We ran transition-state theory on r2SCAN+rVV10 on the etch step (*O)SiF3 + COF2(g) → *OCOF + SiF4(g) (COF2 breaking the last Si-O back bond; once the site has reacted with 2 HF) on amorphous SiO2 with 4.1 F per nm² (at the Si that starts bonded to F at 1.56, F at 1.57, F at 1.57 and O at 1.60 Å, whose 1.60 Å bond breaks, 1.45 nm² cell) (remark: this method missed its lab check on barriers; one patch of a glass that a learned potential made; one site of one small amorphous model; the surface is metastable, as it has a lower form) and found that its log10 of the rate of crossing the barrier in s⁻¹ (from the gas at 1 Torr, per free site, 25 °C) is -31.5, its log10 of the rate of crossing the barrier in s⁻¹ (from the gas at 1 Torr, per free site, 250 °C) is -18.2, its log10 of the rate of crossing the barrier in s⁻¹ (from the gas at 1 Torr, per free site, 600 °C) is -11.0, its log10 of the rate constant of crossing the barrier in s⁻¹ (from the adsorbed state, 25 °C) is -25.9, its log10 of the rate constant of crossing the barrier in s⁻¹ (from the adsorbed state, 250 °C) is -10.5 and its log10 of the rate constant of crossing the barrier in s⁻¹ (from the adsorbed state, 600 °C) is -2.3.

When the reaction H(g) + F* → HF(g) (abstraction by a radical) at a surface Ge atom on F-passivated Ge(111) (lateral cell area of 1.25 nm²) is calculated with transition-state theory on HSE06-D3(BJ)//r2SCAN+rVV10 with a ωB97M-V cluster correction (remark: r2SCAN+rVV10 missed its lab check on barriers), the log10 of the rate of crossing the barrier in s⁻¹ (from the gas at 1 Torr, per free site, 300 °C) is 1.4, the log10 of the rate of crossing the barrier in s⁻¹ (from the gas at 1 Torr, per free site, 400 °C) is 2.1 and the log10 of the rate of crossing the barrier in s⁻¹ (from the gas at 1 Torr, per free site, 500 °C) is 2.6.